Computed values

Formula	Space group	System	Method	Remark	Average electron effective mass [mₑ]
WMo3S3Se5	P3m1	ε_biax = +0.8% in the (0001) plane	GLLB-SC	-	0.71
GaAlP2	P3m1	-2.4% biaxial strain in the (11-20) plane	LDA	doubtful	0.32
RhF3	R-3c	-	PBE	doubtful	7.67
marcasite-type FeP2	Pnnm	-	PBEsol	-	1.17
Ba3Sn2	P43212	-1.5% uniaxial strain along [001]	PBE+D3(BJ)	doubtful: the k-points may have missed a band edge, or a crossing of bands	1.32
β-Zn2V2O7	-	-	LDA	doubtful	1.30
rhombohedral BiAlO3	R3c	-	AM05	-	0.41
InGaAl2Sb4	Pm	-	PBE	doubtful: the gap is so narrow that the bands may be inverted	0.04